gas-phase dissociative electron attachment e⁻ + Y(OMe)3 → Y(OMe)2⁻ + OCH3 by PBE0-D3(BJ)//ωB97X-D3(BJ) (remark: not checked against measurements) -> thermodynamic threshold (T = 0 K) 3.77 eV
gas-phase dissociative ionization e⁻ + Ge(NHMe)(NEtMe) → Ge(NHMe) + NEtMe⁺ (rearranged) + 2 e⁻ by PBE0-D3(BJ)//ωB97X-D3(BJ) (remark: not checked against measurements) -> thermodynamic threshold (T = 0 K) 8.18 eV